Computed values

1. ZrSnS2Te2 (No. 6), atomically thin sheet, 2 ML: DFT-LDA calculated band gap 0.00 eV
2. Ba4N2F (No. 166), O substituting for N (O_N), 1 of 8 replaced: SevenNet-0 (machine-learned potential) substitution energy -3.84 eV
3. SrRhCoSi2(100) surface (No. 119), 6.0-Å-thick slab: DFT-LDA (remark: doubtful: it includes the strain energy of another functional's geometry) surface energy 1.72 J/m²
4. UPdIn (No. 189): r2SCAN meta-GGA density of states within about 0.4 eV of the Fermi level 1.137 states/eV per atom, spin polarisation near the Fermi level 53.17 %, largest spin moment on one atom 2.480 μB; vs experimental value: ordered moment 1.5 μB (ZrNiAl type, single crystal, for U, square-up +-++- structure below 8.5 K, neutron diffraction)
5. Fe5Pt (No. 166): EAM (force field) (remark: not the ground state; without LO-TO splitting) highest zone-center phonon 288 cm⁻¹
6. NbW3Mo2(110) surface (No. 74), 4.0-Å-thick slab: rev-vdW-DF2 (remark: doubtful: it includes the strain energy of another functional's geometry) surface energy 3.42 J/m²
7. GeSi5(010) surface (No. 11), H-capped slab of thickness 5.8 Å: SevenNet-0 (machine-learned potential) surface energy relative to the bulk and H2 molecules 0.028 J/m²
8. FeRh4AuGa2 (No. 123): WC density of states within about 0.4 eV of the Fermi level 0.758 states/eV per atom, spin polarisation near the Fermi level 3.64 %, largest spin moment on one atom 3.180 μB
9. MgSn7O8 (Amm2), sheet, 2 layers: rMS-RPBEl (remark: doubtful) electron affinity 2.70 eV
10. Au2Sn3(10-11) surface (No. 167), 11.7-Å-thick slab: TM work function 4.41 eV
11. Y3NiGa3Sn2 (No. 189): DFT (PBEsol) elastic constant C33 150.4 GPa, elastic constant C44 62.96 GPa, Poisson's ratio (Hill average) 0.280, longitudinal speed of sound in a polycrystal 4.365 km/s, transverse speed of sound in a polycrystal 2.412 km/s, elastic Debye temperature 290.4 K
12. Mg3La4Ge (No. 123): PET-MAD-S 1.6 (machine-learned potential) (remark: without LO-TO splitting) highest zone-center phonon 194 cm⁻¹
13. UNi2As2 (No. 129): r2SCAN meta-GGA magnetic moment 0.49 μB per atom
14. CuAl2Se3I(010) surface (No. 8), 9.7-Å-thick slab: DFT (PBEsol) ionization energy 5.06 eV
15. Tl5In3Te4 (No. 156): PET-OMAD-S (machine-learned potential) shear modulus (Hill average) 11.60 GPa, Young's modulus (Hill average) 30.10 GPa, highest zone-centre vibration of the computed cell 114.8 cm⁻¹, energy of mixing from In2Te and Tl2Te in the P-3m1 structure 5.583 meV/atom, Poisson's ratio (Hill average) 0.298, longitudinal speed of sound in a polycrystal 2.228 km/s
16. In2Al2AsSb3 (Pm), neutral Sb vacancy (site 2 of 3), 32-atom cell: HSE06 hybrid DFT calculated widest gap near the Fermi level 0.446 eV, calculated gap between filled and empty levels 0.000 eV
17. orthorhombic SiS2, I substituting for S (I_S), 1 of 24 replaced: HSE06+D3(BJ) substitution energy 2.29 eV
18. Nb7Rh6 (No. 166): SevenNet-0 (machine-learned potential) volume 16.5 Å³ per atom
19. Sr2Pd3AuGa4 (No. 115), In substituting for Ga (In_Ga) (site 1 of 3), 1 of 16 replaced: HSE06 hybrid DFT density of states within about 0.4 eV of the Fermi level 0.419 states/eV per atom
20. RuFeIrSi (No. 216), Au substituting for Ru (Au_Ru), x_Au = 25%: DFT (PBEsol) lattice constant a 5.913 Å, mean distance from the doped site to its 8 nearest neighbours 2.604 Å, change in volume per atom 2.009 %
21. TiMoCN (P-3m1), neutral Ti vacancy (next to 6 N), 32-atom cell, from the pure elements: DFT-LDA (remark: doubtful: it includes the strain energy of another functional's geometry) formation energy 3.42 eV
22. AgCuNiSn(10-10) surface (No. 166), 5.0-Å-thick slab: HISS calculated band gap 0.00 eV
23. Al6N5As (R3), Si substituting for As, 1 in 4: HSE06 hybrid DFT calculated widest gap near the Fermi level 1.708 eV, calculated gap between filled and empty levels 1.107 eV, net spin moment of the cell 1 μB, largest spin moment on one atom 0.245 μB
24. SrPdP(100) surface (No. 109), 6.3-Å-thick slab: MS1 density of states within about 0.2 eV of the Fermi level 0.698 states/eV per atom
25. NbIrIn(10-10) surface (No. 189), 13.3-Å-thick slab: DFT-LDA density of states within about 0.2 eV of the Fermi level 0.579 states/eV per atom
26. Sc3PtGa5 (No. 189), neutral vacancy on the Sc sublattice (V_Sc), periodic cell with 27 atoms: HISS density of states within about 0.4 eV of the Fermi level 0.239 states/eV per atom
27. anorpiment (As2S3), Sb substituting for S (Sb_S) (site 5 of 6), 1 of 24 replaced: SevenNet-0+D3(BJ) (machine-learned potential) substitution energy 0.79 eV
28. Nb3W4Mo4 (No. 12): PET-OMat-S (machine-learned potential) formation energy -0.06 eV per atom
29. CaMgGa2 (No. 225), Zn substituting for Mg (Zn_Mg), 1 of 8 replaced: PBE0 calculated widest gap near the Fermi level 0.464 eV, calculated gap between filled and empty levels 0.464 eV
30. zinc-blende BeS (F-43m), Br substituting for S, 3.7% Br: SOGGA (remark: doubtful) net spin moment of the cell 0.237 μB, largest spin moment on one atom 0.004 μB
31. CaCrF5 (C2/m), Fe substituting for Cr (site 1 of 2), 1 in 4: WC (remark: doubtful: it includes the strain energy of another functional's geometry) substitution energy 1.89 eV
32. HfMnPd6 (No. 194), Cr substituting for Mn (Cr_Mn), x_Cr = 16.7%: MGGAC density of states within about 0.4 eV of the Fermi level 0.607 states/eV per atom, spin polarisation near the Fermi level 3.57 %, net spin moment of the cell 23.25 μB, largest spin moment on one atom 4.184 μB